Computed values

bond scission of adsorbed CH3C(C)C(C)CH that gives CH2C(C)C(C)CH* and H* on ruthenium (10-11) by rev-vdW-DF2 (remark: this method missed its lab check) => ETS − EIS, with the adsorbed reactant as initial state 0.52 eV
reaction Mo((CH3)3CN)2(N(CH3)2)2* → Mo((CH3)3CN)2(CH3NCH2)(N(CH3)2)* + H* on Mo(110) precovered with 9.1 O per nm², slab area 1.75 × 10⁻¹⁴ cm² per cell by RPBE//rev-vdW-DF2 (remark: the layer rearranges into a higher form than its reference, and a lower one may exist; the barrier may be too high, as the path starts above the reactants' lowest state; the reactant is unbound in this method, so this means little) => ETS − EIS, with the adsorbed reactant as initial state 0.47 eV
the reaction CH2NH* → CH2* + NH* on Rh(111) by rev-vdW-DF2 (remark: this method missed its lab check) => ETS − EIS, with the adsorbed reactant as initial state 1.34 eV, saddle-point energy with respect to the gaseous reactant -0.37 eV
Al–Cl bond cleavage in adsorbed AlCl on Ir(111), leaving Al* and Cl* by optB88-vdW//rev-vdW-DF2 (remark: the same calculation in rev-vdW-DF2 missed its lab check) => ETS − EIS, with the adsorbed reactant as initial state 1.29 eV, saddle-point energy with respect to the gaseous reactant -2.21 eV
the reaction SiBrI3* → SiI3* + Br* on Si-terminated tetragonal MoSi2(112) by RPBE//rev-vdW-DF2 (remark: the reactant is unbound in this method, so this means little) => ETS − EIS, with the adsorbed reactant as initial state 0.12 eV